Computed values

Compound, Space group, Case, Functional, Electron affinity (EA) [eV]
indium gallium antimonide (In₃GaSb₄), No. 215, "(110) face, terminated by Sb over 2 In, from the bulk band edges", hybrid DFT (HSE06), 4.37
LaYAs₂O₈ (101) surface, No. 82, "terminated by La over O, from the bulk band edges", hybrid DFT (HSE06), 0.07
HgZn3Se4, Pmn21, "(010) surface, ending in Zn2Se2 over Se, from the bulk band edges", hybrid DFT (HSE06), 4.48
Rb₂SiAs₂ (010) surface, No. 72, "terminated by Rb over As, from the bulk band edges", r²SCAN+rVV10, 1.05
barite-type barium beryllium fluoride (100) surface, -, "terminated by Ba over F, from the bulk band edges", hybrid DFT (HSE06), -1.75
mercury cadmium selenide (HgCd₃Se₄), No. 215, "(110) face, terminated by HgCdSe₂ over Cd₂Se₂, from the bulk band edges", hybrid DFT (HSE06), 5.14
Sr2CeO4, Pbam, "(110) surface, ending in Sr over O, from the bulk band edges", DFT (r2SCAN), 1.32
calcium nitride (CaN), No. 12, "(311̄) face, terminated by Ca over CaN₂, from the bulk band edges", hybrid DFT (HSE06), 1.76
Cd2Ge2As3P, C2, "(11-1) surface, ending in As over Ge, from the bulk band edges", hybrid DFT (HSE06), 4.42
K3Os(SO2)(CN)4·H2O, P-1, "(001) surface, ending in 2 K over 2 N, from the bulk band edges", hybrid DFT (HSE06), 1.77
Ca₂NBr (calcium nitride bromide), No. 166, "(101̄1) face, terminated by a half layer of Br over Ca, from the bulk band edges", DFT (r2SCAN), 1.86
Sb₆O₁₅S₂ (010) surface, No. 37, "terminated by O over Sb, from the bulk band edges", DFT (r2SCAN), 2.93